Simulation summary

[r2SCAN] Ag at the Σ17 (410)[001] symmetric tilt grain boundary in fcc Cu, substituting for Cu 2.2 Å from the boundary plane, one solute atom per 0.79 nm² (remark: this method missed its lab check): E_seg relative to a substitutional site in bulk Cu (negative if bound) = -0.19 eV